Computed values

1. amorphous In-Ga oxide (In:Ga = 2:1), O atom (bonded to 1 In and 2 Ga; to 1 In and 3 Ga without the defect; 1.83 Å from the defect) at an O vacancy (charge +2; the missing O was bonded to 1 In and 2 Ga; nearest metals Ga at 2.1 Å, In at 2.4 Å, Ga at 2.6 Å, In at 3.3 Å and In at 3.3 Å): r²SCAN (remark: not checked against measurements; a learned potential made the glass; without the cell's charged background, about 0.2 eV higher per unit of positive charge; with the core hole its sign may differ) initial-state chemical shift of the O 1s binding energy from its mean in the defect-free film 0.40 eV, initial-state oxygen 1s core-electron binding energy minus that of the same atom without the defect 0.53 eV
2. amorphous InGaZnO4, O atom (bonded to 1 In, 1 Ga and 2 Zn; 3.66 Å from the defect) at interstitial H (charge +1; as a hydroxyl; nearest metals Zn at 2.4 Å, Ga at 2.5 Å, In at 2.8 Å, In at 2.9 Å and Zn at 2.9 Å): r²SCAN (remark: not checked against measurements; a learned potential made the glass; includes a lasting rearrangement of the glass; without the cell's charged background, about 0.2 eV higher per unit of positive charge; with the core hole its sign may differ) initial-state chemical shift of the O 1s binding energy from its mean in the defect-free film 0.75 eV, initial-state oxygen 1s core-electron binding energy minus that of the same atom without the defect 0.11 eV
3. amorphous InGaO_x (In/Ga = 1/1), O atom (bonded to 2 In and 1 Ga; 3.08 Å from the defect) at an O vacancy holding one H (charge +1; as H on metal; the missing O was bonded to 1 In and 3 Ga; nearest metals Ga at 1.8 Å, In at 2.0 Å, Ga at 2.5 Å, Ga at 2.7 Å and Ga at 3.0 Å): r²SCAN (remark: not checked against measurements; a learned potential made the glass; without the cell's charged background, about 0.2 eV higher per unit of positive charge; with the core hole its sign may differ) initial-state chemical shift of the O 1s binding energy from its mean in the defect-free film 0.37 eV, initial-state oxygen 1s core-electron binding energy minus that of the same atom without the defect 0.22 eV
4. amorphous multicomponent oxide with In, Ga and Zn cations in a mole ratio of 4:2:3, O atom (bonded to 1 In, 1 Ga and 1 Zn; 3.76 Å from the defect) at an O vacancy holding two H (charge +2; as one H on metal and a hydroxyl; the missing O was bonded to 4 In; nearest metals In at 2.1 Å, In at 2.3 Å, In at 2.6 Å, In at 2.6 Å and In at 3.3 Å): r²SCAN (remark: not checked against measurements; a learned potential made the glass; without the cell's charged background, about 0.2 eV higher per unit of positive charge; with the core hole its sign may differ) initial-state chemical shift of the O 1s binding energy from its mean in the defect-free film -0.21 eV, initial-state oxygen 1s core-electron binding energy minus that of the same atom without the defect -0.22 eV
5. am-Ga2O3, O atom (bonded to 3 Ga; 2.86 Å from the defect) at an O vacancy holding one H (charge +1; as H on metal; the missing O was bonded to 3 Ga; nearest metals Ga at 1.7 Å, Ga at 1.9 Å, Ga at 2.1 Å, Ga at 3.3 Å and Ga at 3.4 Å): r²SCAN (remark: not checked against measurements; a learned potential made the glass; without the cell's charged background, about 0.2 eV higher per unit of positive charge; with the core hole its sign may differ) initial-state chemical shift of the O 1s binding energy from its mean in the defect-free film 0.29 eV, initial-state oxygen 1s core-electron binding energy minus that of the same atom without the defect -0.58 eV
6. amorphous multicomponent oxide with In, Ga and Zn cations in a mole ratio of 3:1:2, O atom (bonded to 2 In, 1 Ga and 1 Zn; 3.11 Å from the defect) at an O vacancy (charge 0; the missing O was bonded to 3 In; nearest metals In at 1.8 Å, In at 1.8 Å, In at 2.1 Å, Ga at 3.6 Å and Zn at 3.7 Å): r²SCAN (remark: not checked against measurements; a learned potential made the glass; with the core hole its sign may differ) initial-state chemical shift of the O 1s binding energy from its mean in the defect-free film 0.00 eV, initial-state oxygen 1s core-electron binding energy minus that of the same atom without the defect -0.10 eV
7. amorphous multicomponent oxide with In, Ga and Zn cations in a mole ratio of 2:2:1, O atom (bonded to 1 In, 1 Ga and 1 Zn; 3.35 Å from the defect) at interstitial H (charge +1; as a hydroxyl; nearest metals Ga at 2.3 Å, Ga at 2.5 Å, Ga at 2.6 Å, In at 2.7 Å and In at 3.5 Å): r²SCAN (remark: not checked against measurements; a learned potential made the glass; includes a lasting rearrangement of the glass; without the cell's charged background, about 0.2 eV higher per unit of positive charge; with the core hole its sign may differ) initial-state chemical shift of the O 1s binding energy from its mean in the defect-free film -0.80 eV, initial-state oxygen 1s core-electron binding energy minus that of the same atom without the defect 0.06 eV
8. amorphous multicomponent oxide with In, Ga and Zn cations in a mole ratio of 1:2:1, O atom (bonded to 4 Zn; 2.68 Å from the defect) at interstitial H (charge +1; as a hydroxyl; nearest metals Zn at 2.4 Å, Zn at 2.5 Å, Zn at 2.7 Å, Ga at 3.1 Å and Ga at 3.1 Å): r²SCAN (remark: not checked against measurements; a learned potential made the glass; without the cell's charged background, about 0.2 eV higher per unit of positive charge; with the core hole its sign may differ) initial-state chemical shift of the O 1s binding energy from its mean in the defect-free film 0.19 eV, initial-state oxygen 1s core-electron binding energy minus that of the same atom without the defect 0.08 eV
9. amorphous multicomponent oxide with In, Ga and Zn cations in a mole ratio of 1:1:4, O atom (bonded to 1 In and 3 Zn; 3.04 Å from the defect) at an O vacancy holding one H (charge -1; as H on metal; the missing O was bonded to 4 Zn; nearest metals Zn at 1.1 Å, Zn at 1.6 Å, Zn at 2.2 Å, Zn at 3.2 Å and Zn at 3.3 Å): r²SCAN (remark: not checked against measurements; a learned potential made the glass; metals trap two of the electrons, and in HSE06 such forms are almost never as stable as charge +1; includes a lasting rearrangement of the glass; without the cell's charged background, about 0.2 eV higher per unit of positive charge; with the core hole its sign may differ) initial-state chemical shift of the O 1s binding energy from its mean in the defect-free film -0.15 eV, initial-state oxygen 1s core-electron binding energy minus that of the same atom without the defect 0.00 eV
10. amorphous multicomponent oxide with In, Ga and Zn cations in a mole ratio of 2:1:2, O atom (neighbours Ga at 1.97 Å (which has 3 O), Zn at 2.01 Å (4 O), In at 2.15 Å (4 O), In at 2.32 Å (6 O); 2.5 Å from the defect) at an O vacancy (charge 0; the missing O was bonded to 1 In, 1 Ga and 1 Zn; nearest metals Ga at 1.5 Å, Zn at 1.6 Å, In at 2.2 Å, Zn at 3.3 Å and Zn at 3.4 Å): r²SCAN (remark: not checked against measurements; a learned potential made the glass; with the core hole its sign may differ) initial-state chemical shift of the O 1s binding energy from its mean in the defect-free film 0.36 eV, initial-state oxygen 1s core-electron binding energy minus that of the same atom without the defect 0.27 eV
11. amorphous InZnO_x (In/Zn = 1/3), O atom (bonded to 1 In and 3 Zn; 3.44 Å from the defect) at an O vacancy holding one H (charge +1; as H on metal; the missing O was bonded to 1 In and 3 Zn; nearest metals Zn at 1.9 Å, Zn at 2.0 Å, In at 2.3 Å, Zn at 2.4 Å and Zn at 3.1 Å): r²SCAN (remark: not checked against measurements; a learned potential made the glass; without the cell's charged background, about 0.2 eV higher per unit of positive charge; with the core hole its sign may differ) initial-state chemical shift of the O 1s binding energy from its mean in the defect-free film 0.29 eV, initial-state oxygen 1s core-electron binding energy minus that of the same atom without the defect 0.21 eV
12. amorphous multicomponent oxide with In, Ga and Zn cations in a mole ratio of 1:3:2, O atom (bonded to 1 In and 2 Ga; 3.21 Å from the defect) at interstitial H (charge -1; as a hydroxyl; nearest metals Zn at 2.4 Å, Zn at 2.5 Å, Ga at 2.5 Å, Zn at 2.8 Å and In at 3.1 Å): r²SCAN (remark: not checked against measurements; a learned potential made the glass; metals trap two of the electrons, and in HSE06 such forms are almost never as stable as charge +1; includes a lasting rearrangement of the glass; without the cell's charged background, about 0.2 eV higher per unit of positive charge; with the core hole its sign may differ) initial-state chemical shift of the O 1s binding energy from its mean in the defect-free film -0.30 eV, initial-state oxygen 1s core-electron binding energy minus that of the same atom without the defect -0.23 eV
13. amorphous multicomponent oxide with In, Ga and Zn cations in a mole ratio of 2:1:1, O atom (bonded to 2 In, 1 Ga and 1 Zn; 2.56 Å from the defect) at an O vacancy holding one H (charge +1; as H on metal; the missing O was bonded to 2 In and 2 Zn; nearest metals Zn at 1.8 Å, Zn at 2.0 Å, In at 2.3 Å, In at 2.6 Å and Ga at 3.4 Å): r²SCAN (remark: not checked against measurements; a learned potential made the glass; without the cell's charged background, about 0.2 eV higher per unit of positive charge; with the core hole its sign may differ) initial-state chemical shift of the O 1s binding energy from its mean in the defect-free film 0.62 eV, initial-state oxygen 1s core-electron binding energy minus that of the same atom without the defect 0.36 eV
14. amorphous InZnO_x (In/Zn = 5/1), O atom (neighbours Zn at 2.07 Å (which has 5 O), In at 2.10 Å (4 O), In at 2.21 Å (5 O), In at 2.22 Å (5 O); 3.75 Å from the defect) at interstitial H (charge -1; as H on metal; nearest metals In at 1.9 Å, In at 1.9 Å, Zn at 2.8 Å, Zn at 2.9 Å and In at 3.1 Å): r²SCAN (remark: not checked against measurements; a learned potential made the glass; usually not the lowest form at this charge; includes a lasting rearrangement of the glass; without the cell's charged background, about 0.2 eV higher per unit of positive charge; with the core hole its sign may differ) initial-state chemical shift of the O 1s binding energy from its mean in the defect-free film -0.19 eV, initial-state oxygen 1s core-electron binding energy minus that of the same atom without the defect -0.56 eV
15. amorphous InZnO_x (In/Zn = 2/1), O atom (bonded to 4 In; 4.00 Å from the defect) at an O vacancy holding two H (charge 0; as two H on metals; the missing O was bonded to 4 In; nearest metals In at 2.1 Å, In at 2.2 Å, In at 2.7 Å, In at 3.0 Å and In at 3.5 Å): r²SCAN (remark: not checked against measurements; a learned potential made the glass; the structure isn't a minimum in HSE06; with the core hole its sign may differ) initial-state chemical shift of the O 1s binding energy from its mean in the defect-free film 0.28 eV, initial-state oxygen 1s core-electron binding energy minus that of the same atom without the defect -0.10 eV